Computed values

We ran r²SCAN+rVV10 on the reaction Ru(dmbd)(CO)3 → C9H9O3Ru* + H* (by C-H scission; Ru(dmbd)(CO)3 = tricarbonyl(2,3-dimethylbutadiene)ruthenium) at a full inhibitor layer of acetylacetone (enol) (bound by Hacac → C5H7O2* + ½ H2; 2.5 per nm²), less one molecule per cell, on clean Ru(0001) surface (simulation cell cross-section 1.57 nm²) (remark: the inhibitors move aside, over an unknown barrier) and found that its Bader net atomic charge of the reacting Ru at the saddle point is 0.09 e, its Bader net atomic charge of the reacting C at the saddle point is -0.39 e and its Bader net atomic charge of the reacting H at the saddle point is -0.05 e.